Simulation summary

r2SCAN+rVV10 gives P21/c Co2Al9(001) on R-3m CuFeO2(01-12) (remark: this method failed a lab check: work of separation) a W_sep of 2.05 J/m². r2SCAN+rVV10 predicts that fcc Ag(100) on top of CsCl-type NdZn(100) has a W_sep of 2.21 J/m², a minimum atom–atom distance between film and substrate of 2.51 Å and a Φ(Ag) − Φ(NdZn) of 0.149 eV. r2SCAN+rVV10 gives tetragonal Sn(100) on top of tetragonal TaO2(101), lattice match 4 a W_sep of 1.14 J/m², a minimum atom–atom distance between film and substrate of 2.92 Å and a Φ(Sn) − Φ(TaO2) of 0.864 eV. r2SCAN+rVV10 predicts that rhombohedral MoS2(0001) on top of trigonal Si3N4(10-10) has a W_sep of 0.662 J/m², a minimum atom–atom distance between film and substrate of 2.31 Å and an interface dipole potential of -0.930 eV. r2SCAN+rVV10 gives tetragonal WSi2(001) on top of cubic MgAu(100), lattice match 2 a W_sep of 2.81 J/m², a minimum atom–atom distance between film and substrate of 2.84 Å and a Φ(WSi2) − Φ(MgAu) of 1.04 eV. r2SCAN+rVV10 predicts that I4/mmm MoSi2(001) on Fm-3m Cu(100) has a W_sep of 3.44 J/m², a minimum atom–atom distance between film and substrate of 2.26 Å and a Φ(MoSi2) − Φ(Cu) of -0.0725 eV. r2SCAN+rVV10 gives zinc-blende AlSb(110) on top of zinc-blende ZnTe(110) a W_sep of 1.18 J/m², a minimum atom–atom distance between film and substrate of 2.59 Å and an interface dipole potential of 0.109 eV. r2SCAN+rVV10 predicts that tetragonal MnGa(001) on top of cubic TiN(100) has a W_sep of 1.94 J/m² and a minimum atom–atom distance between film and substrate of 2.04 Å. r2SCAN+rVV10 gives orthorhombic ScAlN2(010) [wurtzite (10-10)] on top of monoclinic TaON(100) a W_sep of 1.81 J/m², a minimum atom–atom distance between film and substrate of 2.08 Å and an interface dipole potential of -0.964 eV. r2SCAN+rVV10 gives Pm-3m RuAl(110) on P42/mnm RuO2(110) a W_sep of 3.09 J/m², a minimum atom–atom distance between film and substrate of 1.76 Å and a Φ(RuAl) − Φ(RuO2) of -0.636 eV. r2SCAN+rVV10 predicts that orthorhombic BiF3(100) on top of rhombohedral Sb2Te2Se(0001) has a W_sep of 0.351 J/m², a minimum atom–atom distance between film and substrate of 3.23 Å and an interface dipole potential of 0.333 eV. r2SCAN+rVV10 gives Fm-3m MgS(100) on R-3 MnTiO3(0001) a W_sep of 0.704 J/m², a minimum atom–atom distance between film and substrate of 2.13 Å and an interface dipole potential of 0.663 eV. r2SCAN+rVV10 gives an Au(001)/δ-MoN-type MoN(0001) stack a W_sep of 1.99 J/m², a work of adhesion W_ad (at most 2γ_metal) of 1.99 J/m², an equilibrium wetting angle θ_eq of 64.5 degrees and an interface distance d_int of 1.53 Å. r2SCAN+rVV10 predicts that cubic CuCl(110) on top of hexagonal BN(0001), lattice match 2 has a W_sep of 0.226 J/m², a minimum atom–atom distance between film and substrate of 3.25 Å and an interface dipole potential of 0.0774 eV. r2SCAN+rVV10 predicts that I4/mcm CuAl2(110) on P63/mmc C(0001) has a W_sep of 0.398 J/m², a minimum atom–atom distance between film and substrate of 3.20 Å and a Φ(CuAl2) − Φ(C) of 0.204 eV. r2SCAN+rVV10 gives hexagonal SrAg5(10-10) on top of hexagonal NbAu2(10-10) a W_sep of 2.88 J/m², a minimum atom–atom distance between film and substrate of 2.81 Å and a Φ(SrAg5) − Φ(NbAu2) of 0.100 eV. r2SCAN+rVV10 gives fcc Cu(100) on top of trigonal CaCd2Sb2(0001), lattice match 3 (remark: this method failed a lab check: work of separation) a W_sep of 1.54 J/m². r2SCAN+rVV10 predicts that tetragonal Ti5Te4(110) on top of tetragonal ZrS(001) has a W_sep of 0.738 J/m², a minimum atom–atom distance between film and substrate of 2.54 Å and a Φ(Ti5Te4) − Φ(ZrS) of 0.361 eV. r2SCAN+rVV10 predicts that bcc Na(110) on top of cubic Pd3Sn(100), lattice match 3 has a W_sep of 1.76 J/m², a minimum atom–atom distance between film and substrate of 2.82 Å and a Φ(Na) − Φ(Pd3Sn) of -2.02 eV. r2SCAN+rVV10 predicts that bcc Cr(110) on top of fcc Cu(110) has a W_sep of 3.65 J/m², a minimum atom–atom distance between film and substrate of 2.39 Å and a Φ(Cr) − Φ(Cu) of 0.325 eV. r2SCAN+rVV10 gives cubic MgTe2(110) on top of orthorhombic Rh2O3(001) a W_sep of 2.17 J/m², a minimum atom–atom distance between film and substrate of 1.96 Å and an interface dipole potential of -1.42 eV. r2SCAN+rVV10 gives fcc Al(111) on top of rhombohedral RbYS2(10-14) (remark: this method failed a lab check: work of separation) a W_sep of 0.566 J/m². r2SCAN+rVV10 predicts that a Cr(110)/Al-terminated 211 MAX-type V2AlC(0001) stack has a W_sep of 3.95 J/m², a work of adhesion W_ad (at most 2γ_metal) of 3.95 J/m², an equilibrium wetting angle θ_eq of 74.9 degrees and an interface distance d_int of 2.28 Å. r2SCAN+rVV10 predicts that pyrochlore Ca2Ta2O7(110) on top of cubic HfO2(110) has a W_sep of 1.70 J/m², a minimum atom–atom distance between film and substrate of 1.97 Å and an interface dipole potential of 0.117 eV. r2SCAN+rVV10 gives cubic Ge(110) on top of cubic MgTe2(110) a W_sep of 1.20 J/m², a minimum atom–atom distance between film and substrate of 2.63 Å and an interface dipole potential of 0.515 eV. r2SCAN+rVV10 gives tetragonal MgF2(100) on top of rhombohedral ZnCO3(10-14) a W_sep of 0.608 J/m², a minimum atom–atom distance between film and substrate of 2.04 Å and an interface dipole potential of 0.551 eV. r2SCAN+rVV10 gives tetragonal BaWO4(101) on top of TiO2(101) [P42/mnm] a W_sep of 0.877 J/m², a minimum atom–atom distance between film and substrate of 1.94 Å and an interface dipole potential of -2.05 eV. r2SCAN+rVV10 gives hexagonal WC(10-10) on top of hexagonal BeO(11-20) (remark: this method failed a lab check: work of separation) a W_sep of 0.376 J/m². r2SCAN+rVV10 predicts that zinc-blende ZnTe(110) on top of monoclinic HfSe3(001) has a W_sep of 0.202 J/m², a minimum atom–atom distance between film and substrate of 3.65 Å and an interface dipole potential of 0.0605 eV. r2SCAN+rVV10 predicts that Fm-3m Au(110) on P4mm PbTiO3(100) (remark: this method failed a lab check: work of separation) has a W_sep of 0.976 J/m². r2SCAN+rVV10 gives tetragonal MgH2(110) on top of trigonal SnS2(0001) a W_sep of 0.215 J/m², a minimum atom–atom distance between film and substrate of 2.63 Å and an interface dipole potential of -0.00758 eV. r2SCAN+rVV10 gives fcc Ag(110) on top of orthorhombic SrGd2O4(001) (remark: this method failed a lab check: work of separation) a W_sep of 0.992 J/m².